Computed values

Calculations on gaseous Ta(GeH3)Cl4 (name: tetrachloro(germyl)tantalum) with ωB97M-V//ωB97X-D3(BJ) yield a cation energy change on optimisation from the neutral molecule's geometry (cation isomerises) of -1.58 eV and an energy change of the anion on relaxation from the neutral geometry of -0.44 eV.